Computed values

crystal; system; functional; remark; result
free-standing (110) slab of monoclinic (P21/c) ZrO2 with 8 cation layers; with 1 HF taken up on each face per 39 Å² cell; one-shot HSE06 on r2SCAN+rVV10 orbitals and geometries; "not checked against measurements; sensitive to the arrangement of H; the k-mesh can miss a band edge"; "ionization energy averaged over both surfaces 8.39 eV; χ (mean of both faces) 2.92 eV; calculated bandgap (counting any surface states) 5.47 eV"
freestanding HfO2 membrane with (100) faces and 6 cation layers, derived from the antipolar orthorhombic Pbca polymorph; indexed on a 10.0 × 5.2 × 5.0 Å cell, with 2 NH3 taken up on each face per 26 Å² cell; HSE06 on r2SCAN+rVV10 geometries; "not checked against measurements; sensitive to the arrangement of H; the k-mesh can miss a band edge"; ionization energy averaged over both surfaces 5.47 eV
free-standing (110) slab of monoclinic (P21/c) Hf0.5Zr0.5O2 with 10 cation layers; Hf and Zr in alternate planes, bare; r2SCAN+rVV10; "not checked against measurements; the k-mesh can miss a band edge"; "ionisation energy on the higher-vacuum-level side 5.97 eV; ionization energy of the surface with the lower vacuum level 5.89 eV; EA (higher-vacuum-level surface) 1.88 eV; electron affinity χ at the face with the lower vacuum level 1.80 eV; calculated bandgap (counting any surface states) 4.09 eV"